DFT results

hydroxylated monoclinic HfO2 (001) facet with 7.6 μ-OH groups per nm², surface O atom (bonded to 2 Hf, and to Al of the adsorbate; 0.6 Å below the adsorbate-free surface's top heavy atom) beside the adsorbed product of the step O-H* + AlCl3 → O-AlCl2* + HCl, coverage 0.95 × 10¹⁴ cm⁻² by r²SCAN+rVV10 (remark: the product may have lower forms) => shortest bond length O-Hf 2.08 Å, longest bond length O-Hf 2.19 Å, bond length O-Al (to the adsorbate) 1.80 Å